Calculated properties

LiZnGeTaN4 in I-4, tetragonal, gap: HSE06, wavelength: 589, thickness: 500; r²SCAN; calculated EP at the smallest direct gap: 0.72 eV
Rh2Cr3O12 in Pbcn, orthorhombic; r2SCAN+U; calculated EP at the smallest direct gap: 0.00 eV; calculated blueshift of the optical absorption onset from the electronic band gap: 0.34 eV; birefringence at a wavelength of 589 nm: 0.505; real refractive index (589 nm): 3.03
LaSbS4 in I4_1/a, tetragonal; r²SCAN; calculated EP at the smallest direct gap: 0.00 eV
Ga8In4Zn2Li6Se12S5 in P3m1, trigonal; r²SCAN; calculated EP at the smallest direct gap: 1.89 eV
AlCr3RhO12 in R-3; r2SCAN+U; calculated EP at the smallest direct gap: 0.02 eV; calculated blueshift of the optical absorption onset from the electronic band gap: 0.06 eV; birefringence at a wavelength of 589 nm: 0.186; real refractive index (589 nm): 3.21
Nb2CrO6 in P4_2/mnm, tetragonal; r²SCAN; calculated EP at the smallest direct gap: 0.00 eV
tenorite (CuO); r2SCAN+U; calculated EP at the smallest direct gap: 0.00 eV; calculated blueshift of the optical absorption onset from the electronic band gap: 0.71 eV; birefringence at a wavelength of 589 nm: 1.468; real refractive index (589 nm): 3.11 [experiment: size of the birefringence = 0.54 (tenorite, single crystal), refractive index = 2.63 (at 589 nm, 298 K)]
SrCaO4 in C2/m, monoclinic, gap: HSE06, wavelength: 589, thickness: 500; r²SCAN; calculated EP at the smallest direct gap: 0.00 eV
Al2AuHgMg3LiO8 in P2/m, monoclinic; r²SCAN; calculated EP at the smallest direct gap: 0.81 eV
Rb4Re2O9 in P1, gap: G0W0, wavelength: 470, thickness: 500; r²SCAN; calculated EP at the smallest direct gap: 0.01 eV
wurtzite-derived Mg2SbN3 in Cmc2_1, orthorhombic; r²SCAN; calculated EP at the smallest direct gap: 3.02 eV; calculated blueshift of the optical absorption onset from the electronic band gap: 0.09 eV
Sn3Zn2Te5 in R3m, rhombohedral; r²SCAN; calculated EP at the smallest direct gap: 0.42 eV
ZrAl3ZnN5 in R3m, rhombohedral, gap: HSE06, wavelength: 589, thickness: 500; r²SCAN; calculated EP at the smallest direct gap: 1.42 eV
ScHgCsSe3 in P3m1, trigonal, gap: HSE06, wavelength: 2000, thickness: 500; r²SCAN; calculated EP at the smallest direct gap: 3.21 eV
chalcopyrite InLiTe2, gap: G0W0, wavelength: 589, thickness: 500; r2SCAN+rVV10; calculated EP at the smallest direct gap: 2.77 eV
Li6BP3O8 in Imm2, orthorhombic; r²SCAN; calculated EP at the smallest direct gap: 3.74 eV
CdI2-type SiS2, gap: HSE06, wavelength: 589, thickness: 500; r²SCAN; calculated EP at the smallest direct gap: 0.00 eV
MoNbO4 in P-42_1m, tetragonal, gap: HSE06, wavelength: 633, thickness: 200; r2SCAN+U; calculated EP at the smallest direct gap: 0.03 eV
NaB3Se5 in Pna2_1, orthorhombic, gap: HSE06, wavelength: 589, thickness: 500; r²SCAN; calculated EP at the smallest direct gap: 0.15 eV
Mg2AsI3Br4 in P-3, trigonal; r²SCAN; calculated EP at the smallest direct gap: 0.32 eV
Nb2BaO4 in Pmmn, orthorhombic; r2SCAN+rVV10; calculated EP at the smallest direct gap: 0.51 eV
MoFeO3 in C2/m, monoclinic; r2SCAN+U; calculated EP at the smallest direct gap: 0.05 eV; calculated blueshift of the optical absorption onset from the electronic band gap: 0.41 eV; birefringence at a wavelength of 589 nm: 0.520; real refractive index (589 nm): 2.73
Sc2SrS4 in Pnma, orthorhombic; r2SCAN+rVV10; calculated EP at the smallest direct gap: 0.00 eV
MnCuLu2O6 in P2_1/c, monoclinic; r2SCAN+U; calculated EP at the smallest direct gap: 0.00 eV; calculated blueshift of the optical absorption onset from the electronic band gap: 0.34 eV; birefringence at a wavelength of 589 nm: 0.337; real refractive index (589 nm): 2.89
SnHf4Pt5S20 in C2/m, monoclinic, gap: G0W0, wavelength: 1310, thickness: 500; r2SCAN+rVV10; calculated EP at the smallest direct gap: 0.02 eV
Ge2SiH2SeCl2 in P2_1/c, monoclinic; r²SCAN; calculated EP at the smallest direct gap: 6.89 eV
BaCuO2 in Cmcm; r2SCAN+U; calculated EP at the smallest direct gap: 0.00 eV; calculated blueshift of the optical absorption onset from the electronic band gap: 0.03 eV; birefringence at a wavelength of 589 nm: 1.238; real refractive index (589 nm): 2.37
CuBa2O3 in Immm, orthorhombic; r2SCAN+U; calculated EP at the smallest direct gap: 1.08 eV; calculated blueshift of the optical absorption onset from the electronic band gap: 0.08 eV; birefringence at a wavelength of 589 nm: 1.468; real refractive index (589 nm): 1.73
Hf2CaO5 in P2_1/c, monoclinic; r²SCAN; calculated EP at the smallest direct gap: 0.03 eV
GaO in P42/m; r²SCAN; calculated EP at the smallest direct gap: 7.35 eV
IrLa3O7 in Cmcm, orthorhombic; r²SCAN; calculated EP at the smallest direct gap: 0.00 eV
orthorhombic Ga2Se3; r²SCAN; calculated EP at the smallest direct gap: 1.49 eV